Simulation summary

With r²SCAN+rVV10, we obtain for amorphous Zn53Sn47 oxide (remark: a learned potential made the glass) an average Born effective charge of O of -2.07 e, an average Born effective charge of Sn of 4.00 e and an average Born effective charge of Zn of 2.19 e.
Calculations on melt-quenched amorphous B:H (74 at.% B and 26 at.% H, 1.725 g/cm3) with r²SCAN+rVV10 (remark: a learned potential made the glass) yield an elastic modulus (E) of 137.538 GPa, an average coordination number of 6.031, an average bond length of 1.787 Å, an energy of formation ΔE_f of 0.094 eV/atom and a p of -0.732 GPa.
With r²SCAN with HSE06's shift, we obtain for melt-quenched amorphous Hf–Al–Sc–Mg–O (19.9 at.% Hf, 7.7 at.% Al, 5.5 at.% Sc, 3.7 at.% Mg and 63.2 at.% O) (remark: a learned potential made the glass) a calculated Tauc gap of 5.490 eV and an index of refraction (n) for 633 nm light of 2.002.
Calculations on melt-quenched amorphous GaSiSe (atomic ratio Ga:Si:Se = 12:11:77) with a learned potential yield a mass density ρ_m of 3.894 g/cc, a total atomic number density of 32.449 atoms/nm³ and an average coordination number of 2.514.
With r²SCAN+rVV10, we obtain for melt-quenched amorphous Hf–Ta–Si–O (19.9 at.% Hf, 7.1 at.% Ta, 5.1 at.% Si and 67.8 at.% O) (remark: a learned potential made the glass; this method failed its lab check; its conductivities tend to be low) a κ_AF at room temperature of 0.732 W/(m K) and a thermal diffusivity α at room temperature of 0.307 mm²/s.
With r²SCAN+rVV10, we obtain for amorphous Si81Ca19 oxide (remark: a learned potential made the glass; the cells have voids) an average Born effective charge of Ca of 2.31 e, an average Born effective charge of O of -1.67 e and an average Born effective charge of Si of 3.19 e.
With r²SCAN+rVV10, we obtain for melt-quenched amorphous Sn–In–Hf–Zn–O (18.2 at.% Sn, 8.2 at.% In, 6.1 at.% Hf, 3.2 at.% Zn and 64.2 at.% O) (remark: a learned potential made the glass; this method failed its lab check; its conductivities tend to be low) an AF thermal conductivity at 100 K of 0.429 W/(m K), an AF thermal conductivity at 150 K of 0.574 W/(m K), an AF thermal conductivity at 200 K of 0.677 W/(m K), an AF thermal conductivity at 250 K of 0.750 W/(m K), an AF thermal conductivity at 400 K of 0.864 W/(m K) and an AF thermal conductivity at 500 K of 0.899 W/(m K).
With DFT (r2SCAN), we obtain for a-Fe₇CoB₂ (remark: a learned potential made the glass) a phonon heat capacity C_v(500 K) in the harmonic approximation of 0.499 J/(g K) and a phonon heat capacity C_v(600 K) in the harmonic approximation of 0.508 J/(g K).
With r²SCAN+rVV10, we obtain for amorphous Hf73La21Ti6 oxide (remark: a learned potential made the glass; this method failed its lab check; its conductivities tend to be low) a κ_AF at room temperature of 0.787 W/(m K) and a thermal diffusivity α at room temperature of 0.325 mm²/s.
Calculations on melt-quenched amorphous GaGeSe (atomic ratio Ga:Ge:Se = 27:5:68) with r²SCAN+rVV10 (remark: a learned potential made the glass; this method failed its lab check; its conductivities tend to be low) yield an AF thermal conductivity at 600 K of 0.172 W/(m K).
With r²SCAN+rVV10, we obtain for amorphous As13Se48Te39 (remark: a learned potential made the glass) a phonon heat capacity C_v(500 K) in the harmonic approximation of 0.253 J/(g K) and a phonon heat capacity C_v(600 K) in the harmonic approximation of 0.254 J/(g K).
Calculations on melt-quenched amorphous Ta–Zr–O (22 at.% Ta, 7.7 at.% Zr and 70.3 at.% O) with r²SCAN+rVV10 (remark: a learned potential made the glass) yield an average Born effective charge of O of -2.53 e, an average Born effective charge of Ta of 6.19 e and an average Born effective charge of Zr of 5.46 e.